Calculated properties

- GaCo2 (I4/mmm, #139): DFT (r2SCAN) ħω_p 6.77 eV, rms band velocity at the Fermi level 5.52 ×10⁵ m/s, interconnect figure of merit ρλ 8.49 ×10⁻¹⁶ Ω m², lowest plasma frequency ωp 6.69 eV, largest principal plasma frequency 6.93 eV, product of resistivity and electron mean free path along the most favourable axis 7.90 ×10⁻¹⁶ Ω m²
- NpPdHg2O6 (C2/m, #12), 237Np Mössbauer parameters: DFT (r2SCAN) Np IS vs. NpAl2 -56 mm/s